First-principles data

When Ca3YbVO5 in Cm is calculated with r2SCAN+U, the volume is 13.0 Å³/atom. We ran r²SCAN on the orthorhombic antiperovskite Ca3SiO(121) surface in #62 and found that its E_surf is 0.86 J/m². We ran r²SCAN on the (001) facet of tetragonal TaSi2 (tantalum disilicide) in #139 and found that its E_surf is 1.94 J/m². When Ga2AlP3 in P3m1 is calculated with PBEsol, with HSE06's band energies, the p-type weighted mobility μ_p(m_d*/m_0)^(3/2) is 160 cm²/(V s) and the basal-plane hole mobility (tetragonal, trigonal or hexagonal crystal) is 230 cm²/(V s).